Formula	Case	Functional	Remark	out-of-plane IR intensity per cell [km/mol]
a-SiO<sub>2</sub> with 4.1 surface OH sites per nm²	band of the antisymmetric deformation of CH3 bonded to C (mixed with the scissor of CH2 bonded to C and N; 3 modes per cell) at the reacting site after the step O-H* + (O)2Hf(NEtMe)2* → (O)3Hf(NEtMe)* + HNEtMe (earlier: Hf(NEtMe)4 binds at O-H and loses NEtMe as HNEtMe, then the grafted group loses NEtMe as HNEtMe to another O-H), 1.5 nm² cell	r2SCAN+rVV10	not checked against measurements; one small patch, and a learned potential made the glass; the product may have lower forms	5.0